r²SCAN shifted to the HSE06 gap run on FePTe (No. 14) finished: principal index of refraction at λ = 589 nm with vibration direction 13° from c = 5.06, refractive index at 589 nm in a direction 36° from the a axis = 5.11, refractive index at 589 nm for light polarized along b = 5.58
r²SCAN shifted to the HSE06 gap run on Ga2InBiS6 (No. 15) finished: refractive index at 589 nm in a direction 36° from the a axis = 2.93, refractive index at 589 nm for light polarized along b = 2.98, principal index of refraction at λ = 589 nm with vibration direction 47° from c = 3.01
r²SCAN+rVV10 shifted to the HSE06 gap run on C7H6FNS (No. 2) finished: refractive index at 589 nm in a direction 18° from the a axis = 1.66, refractive index for 589 nm light polarised at an angle of 41° to the b-axis = 2.04, principal index of refraction at λ = 589 nm with vibration direction 47° from c = 2.19
r²SCAN+rVV10 shifted to the HSE06 gap run on C10H16N2S2 (No. 15) finished: refractive index at 589 nm nearly normal to the bc plane = 1.78, principal index of refraction at λ = 589 nm with vibration direction 3° from c = 1.83, refractive index at 589 nm for light polarized along b = 1.91
r²SCAN+rVV10 shifted to the HSE06 gap run on TlNaK2P2 (No. 72) finished: refractive index na at 589 nm = 3.45, refractive index at 589 nm for light polarized along b = 3.43, c-axis refractive index at 589 nm = 3.65
r²SCAN+rVV10 shifted to the HSE06 gap run on AgTl2NaI4 (No. 10) finished: refractive index at 589 nm for light polarized along b = 2.44, refractive index na at 589 nm = 2.44, index of refraction at 589 nm for light polarized perpendicular to the ab-plane = 2.59
r²SCAN+rVV10 shifted to the HSE06 gap run on C4H8Cl2CuN2O4 (No. 15) finished: c-axis refractive index at 589 nm = 1.66, refractive index at 589 nm for light polarized along b = 1.71, refractive index at 589 nm normal to the bc plane = 2.17
r²SCAN shifted to the HSE06 gap run on GdRuO4 (P-1) finished: c-axis refractive index at 589 nm = 3.16, refractive index at 589 nm nearly normal to the bc plane = 3.52, refractive index at 589 nm nearly normal to the ac plane = 3.68
r²SCAN shifted to the HSE06 gap run on UTl2F8 (No. 139) finished: refractive index perpendicular to the c axis at 589 nm = 1.89, c-axis refractive index at 589 nm = 1.97
r²SCAN+rVV10 shifted to the HSE06 gap run on PtLaI (No. 164) finished: refractive index perpendicular to the c axis at 589 nm = 2.43, c-axis refractive index at 589 nm = 2.81
r²SCAN shifted to the HSE06 gap run on HoLi2IO6 (No. 148) finished: refractive index perpendicular to the c axis at 589 nm = 1.83, c-axis refractive index at 589 nm = 1.85
r²SCAN+rVV10 shifted to the HSE06 gap run on VRb2BrCl6 (No. 5) finished: refractive index at 589 nm in a direction 12° from the a axis = 1.79, refractive index at 589 nm for light polarized along b = 1.84, principal index of refraction at λ = 589 nm with vibration direction 10° from c = 2.45